{"formula": "Li2AuNiO4", "sg": "No. 119", "case": "(100) surface, 6.5 Å film", "xc": "PBE", "N(E) within ~0.2 eV of EF [states/eV per atom]": 0.331}
{"formula": "Cu3SbSe4", "sg": "I-42m", "case": "Ge substituting for Sb, 1 in 4", "xc": "PBE+D3(BJ)", "N(E) within ~0.4 eV of EF [states/eV per atom]": 0.417}